Simulation summary

Mn2RhAu [I4/mmm]; r2SCAN; energy of formation -0.44 eV per atom
post-aragonite SrCO3; HSE06; energy of formation -2.25 eV per atom [measured: SrCO3 (strontianite, Pnma): formation enthalpy = -291.9 kcal/mol (298 K)]
Gd2OsO7 [Pmma]; r2SCAN; energy of formation -2.36 eV per atom
Ag2CoI4 [I-42m]; r2SCAN+U+rVV10; energy of formation -0.26 eV per atom
LaFeTcO6 [P1]; r2SCAN; energy of formation -2.13 eV per atom
U4Ru7As6 [Im-3m]; PBE; energy of formation -0.55 eV per atom
Tl2SnSe5 [I4/mcm]; r2SCAN; energy of formation -0.34 eV per atom
Fr2CsYBr6 [Fm-3m]; r2SCAN+rVV10; energy of formation -2.06 eV per atom
Th3N4 [R-3m]; PBEsol; energy of formation -1.68 eV per atom [measured: formation enthalpy = -1300 kJ/mol, or -1.93 eV/atom (298 K)]
SiPN3 [C2/m]; r2SCAN; energy of formation -0.72 eV per atom
CsLu3O5 [C2/m]; r2SCANh; energy of formation -3.34 eV per atom
BaMnRuAs2 [P4/mmm]; r2SCAN; energy of formation -0.90 eV per atom
B2C3N2 [P-6]; PBE; energy of formation -0.52 eV per atom
NaCoH4 [Cmcm]; r2SCAN; energy of formation -0.08 eV per atom
TcMn6Ir6 [Immm]; r2SCAN; energy of formation -0.40 eV per atom
CaSiF6 [Fm-3m]; r2SCAN; energy of formation -3.77 eV per atom [measured: CaSiF6 (tetragonal): formation enthalpy = -2824 kJ/mol (298.15 K)]
RbAuCO3 [Cmmm]; HSE06+D3; energy of formation -1.25 eV per atom
HfRhAs [Pnma]; r2SCAN; energy of formation -1.06 eV per atom
CsAlO2 [Fd-3m]; r2SCAN+rVV10; energy of formation -2.84 eV per atom
Ca2Ir7Pt2B6 [C222]; r2SCAN; energy of formation -0.54 eV per atom
RbMnCl4 [R-3]; r2SCAN+U+rVV10; energy of formation -1.62 eV per atom
Zr2VIr5B2 [P4/mbm]; PBE; energy of formation -0.69 eV per atom
TlCuF5 [C2/c]; r2SCAN+rVV10; energy of formation -1.92 eV per atom
MnCrO2(OH)2 [Fdd2]; r2SCAN+U; energy of formation -1.79 eV per atom
HgO [P3112]; r2SCAN+D4; energy of formation -0.40 eV per atom [measured: HgO (yellow, Pnma): formation enthalpy = -90.46 kJ/mol (298 K)]
Ta3Si [I-4], no spin; PBE; energy of formation -0.42 eV per atom [measured: Ta3Si (P42/n): formation enthalpy = -154 kJ/mol, or -0.399 eV/atom (298 K)]
K3P [P-3c1]; HSEsol; energy of formation -0.26 eV per atom
Ag3FeCl6 [P-31m]; r2SCAN+rVV10; energy of formation -0.81 eV per atom
Ta2W3Os4 [Cmcm], no spin; r2SCAN; energy of formation 0.03 eV per atom
BaNi3As3 [Pm-3]; r2SCAN; energy of formation -0.59 eV per atom
LuBi3O4Se2 [P4mm]; HSE06+D3; energy of formation -1.57 eV per atom
Cs2MgI2Br2 [Pnma]; r2SCAN+rVV10; energy of formation -1.75 eV per atom